Computed values

Task: estimate the one-shot HSE06 on r2SCAN+rVV10 orbitals and geometries result for a polar o-phase (Pca21) HfO2 (011) film with 8 layers of metal ions and vacuum on both sides (polar axis [001], HCl-covered surfaces (3 HCl/37 Å² each)) (remark: not checked against measurements; the bare film is only metastable; it may have no barrier to the lower form; some molecules are loosely bound and turn easily; sensitive to the arrangement of H; only metastable).
Answer: ionization energy shift with respect to the bare film (referenced to the bulk band edge, average of both faces) 1.71 eV

Q: What does one-shot HSE06 on r2SCAN+rVV10 orbitals and geometries give for free-standing GeO2 in the rutile structure (P42/mnm, (101) slab, thickness = 6 cation layers) (2×1 slab model with a 46 Å² cross section, 2 NH3 added to each of its two faces) (remark: not checked against measurements; sensitive to the arrangement of H)?
A: The ionization energy shift with respect to the bare film (referenced to the bulk band edge, average of both faces) is -1.94 eV.

Task: estimate the r2SCAN+rVV10 result for a slab model of the tetragonal Hf0.5Zr0.5O2 (101) surface (P42/nmc, free-standing, 5 cation layers) (indices defined for lattice constants 3.6, 3.6, 5.2 Å, hafnium and zirconium occupying alternate planes, double-sided adsorption with 1 HF per side in a 45 Å² cell) (remark: not checked against measurements; the bare film is only metastable; sensitive to the arrangement of H).
Answer: ionization energy shift with respect to the bare film (referenced to the bulk band edge, average of both faces) 0.21 eV